Computed values

* (110) face of bare molybdenum, ordered monolayer of the carboxylic acid C7H6O2 (R-COOH → RCOO* + ½ H2, R = phenyl), molecules packed at 4.77 per nm², 2 to a cell: rev-vdW-DF2 (remark: this kind of calculation missed its lab check; a carboxylate has bent over, and binds through its carbon too) monolayer thickness (from the uncoated surface's top atom to the molecules', not counting H) 6.5 Å
* CH3NC(CH3)NCH2* on Al/Ni-terminated NiAl(110): rev-vdW-DF2 zero-point energy change on adsorption 0.06 eV, net Bader charge on the adsorbate -1.16 e, work function change on adsorption (one adsorbate per 0.94 nm²) -1.34 eV, highest harmonic wavenumber of the adsorbate 3070 cm-1
* Si–O bond cleavage in the silicon oxynitride cluster model Si(OSiH3)2(NH2)-OSiH3 by F⁻ in aqueous solution, with 3 extra explicit water molecules and 1 M etchant, via an associative route: LC-ωPBE-D3(BJ)/SMD//B3LYP-D4 (remark: this method missed its lab check; in ωB97M-V/SMD it lies below a neighboring minimum, so is no barrier from that side) Gibbs energy of the first transition state relative to the separated reactants (Si-F forms, 25 °C) 45.5 kJ/mol
* Co(CO)3(NO)* on Al/Co-terminated CoAl(110): detailed balance with unit sticking on RPBE//rev-vdW-DF2 (remark: the same calculation in rev-vdW-DF2 missed its lab check on binding energies; some starts fell apart, so it may be short-lived) log10 of the desorption rate constant in s⁻¹ (200 °C) 7.0, log10 of the desorption rate constant in s⁻¹ (300 °C) 9.0, log10 of the desorption rate constant in s⁻¹ (400 °C) 10.3